crystal	space group	case	theory	remark	result
RbAg2F3	Immm	-	PET-MAD-S 1.6 (machine-learned potential)	-	lowest q = 0 optical phonon frequency ν_opt (minus sign if imaginary) 27.90 cm^-1
Ti-Cu-Al compound Ti2CuAl3	R-3m, no. 166	+2.25% biaxial strain in the (11-20) plane, other dimensions held	EAM (force field)	doubtful: it relaxed to a cell whose proportions differ from the given one's by over 8%	lowest q = 0 optical phonon frequency ν_opt (minus sign if imaginary) -56.90 cm^-1
magnesium lanthanum thallium nitride (MgLa2TlN)	P4/mmm, no. 123	-	r²SCAN	-	lowest q = 0 optical phonon frequency ν_opt (minus sign if imaginary) 47.47 cm^-1
CaCd2Ag2	I4/mmm	-	GGA-PBEsol	-	lowest q = 0 optical phonon frequency ν_opt (minus sign if imaginary) 65.18 cm^-1
MgBi2Te4	R-3m	+3.6% shear strain between [0001] and [1-100]	HSE06+D3(BJ)	-	lowest q = 0 optical phonon frequency ν_opt (minus sign if imaginary) 30.18 cm^-1
Ta-Ni-Cu compound TaNiCu2	P4/mmm, no. 123	-	HSE	-	lowest q = 0 optical phonon frequency ν_opt (minus sign if imaginary) 133.1 cm^-1
zirconium platinum palladium silicide (Zr2PtPdSi2)	P-6m2, no. 187	-	r²SCAN	doubtful: it relaxed to a cell whose proportions differ from the given one's by over 8%	lowest q = 0 optical phonon frequency ν_opt (minus sign if imaginary) -151.0 cm^-1
3R β-CuCNS	R3m, no. 160	-1% uniaxial strain along [11-20]	GGA-PBEsol	-	lowest q = 0 optical phonon frequency ν_opt (minus sign if imaginary) 129.6 cm^-1; mean electronic dielectric constant ε∞ 5.070; orientationally averaged refractive index in the long-wavelength limit 2.252
gold gallium aluminum oxide (Au2GaAlO4)	Pnnm, no. 58	-	r²SCAN	-	lowest q = 0 optical phonon frequency ν_opt (minus sign if imaginary) 55.74 cm^-1
Ta-Pd compound Ta3Pd2	I4/mmm, no. 139	+1% biaxial strain in the (001) plane	GGA-PBEsol	-	lowest q = 0 optical phonon frequency ν_opt (minus sign if imaginary) 100.2 cm^-1
nickel copper antimonide (NiCuSb2)	P-3m1, no. 164	+2% biaxial strain in the (11-20) plane, other dimensions held	r²SCAN	-	lowest q = 0 optical phonon frequency ν_opt (minus sign if imaginary) 96.66 cm^-1
Cu2CdSnS2Se2	C2, no. 5	-	r²SCAN	-	lowest q = 0 optical phonon frequency ν_opt (minus sign if imaginary) 53.46 cm^-1
ZrTi2AgN	P4/mmm	+2% uniaxial strain along [110]	HSE	-	lowest q = 0 optical phonon frequency ν_opt (minus sign if imaginary) 117.8 cm^-1
A15 Cr3Si	-	-	r²SCAN	-	lowest q = 0 optical phonon frequency ν_opt (minus sign if imaginary) 221.9 cm^-1
Sn2PbSi	I-42d	-	optB88-vdW	-	lowest q = 0 optical phonon frequency ν_opt (minus sign if imaginary) 30.67 cm^-1
scandium nitride (Sc4N3)	I4/mmm, no. 139	-	GGA-PBEsol	-	lowest q = 0 optical phonon frequency ν_opt (minus sign if imaginary) 247.3 cm^-1; phonon contribution to the basal-plane electrical resistivity at 300 K 23.14 uOhm cm; 300 K lattice-scattering resistivity along c 26.44 uOhm cm; λ 0.241; mean free path le of conduction electrons at 300 K 8.638 nm
La2PtAl3	R-3m	at 1 GPa	HSEsol	-	lowest q = 0 optical phonon frequency ν_opt (minus sign if imaginary) 86.98 cm^-1
TiRh2In	P4/mmm	-	HSEsol	-	lowest q = 0 optical phonon frequency ν_opt (minus sign if imaginary) 126.8 cm^-1
SrZrO2Se	P4mm, no. 99	-	GGA-PBEsol	-	lowest q = 0 optical phonon frequency ν_opt (minus sign if imaginary) 111.5 cm^-1; mean electronic dielectric constant ε∞ 5.281; orientationally averaged refractive index in the long-wavelength limit 2.298; signed birefringence (nε − nω) 0.219
lanthanum iron fluoride (LaFeF6)	Fm-3m, no. 225	-0.8% biaxial strain in the (110) plane	r²SCAN	-	lowest q = 0 optical phonon frequency ν_opt (minus sign if imaginary) -45.21 cm^-1
beryllium zinc selenide (Be2ZnSe3)	Cc, no. 9	-	GGA-PBEsol	-	lowest q = 0 optical phonon frequency ν_opt (minus sign if imaginary) 73.70 cm^-1; mean electronic dielectric constant ε∞ 6.528; orientationally averaged refractive index in the long-wavelength limit 2.555
strontium chromium niobium oxide (Sr2CrNbO6)	C2/m, no. 12	at 6 GPa	r²SCAN	not the ground state	lowest q = 0 optical phonon frequency ν_opt (minus sign if imaginary) 42.11 cm^-1
V-Al compound V2Al	Cmcm, no. 63	+2% biaxial strain in the (010) plane	PET-MAD-S 1.6 (machine-learned potential)	-	lowest q = 0 optical phonon frequency ν_opt (minus sign if imaginary) 141.5 cm^-1
Mg2BeHgZn2Te6	C2, no. 5	+2.25% shear strain between [100] and [010]	GGA-PBEsol	-	lowest q = 0 optical phonon frequency ν_opt (minus sign if imaginary) 33.13 cm^-1